Simulation summary

Formula & Space group & Theory & Remark & Highest phonon wavenumber at q = 0 (without LO–TO splitting) [cm-1] \\
\hline
ZrWO5 & Pm & PET-MAD-S 1.6 (machine-learned potential) & without LO-TO splitting & 910 \\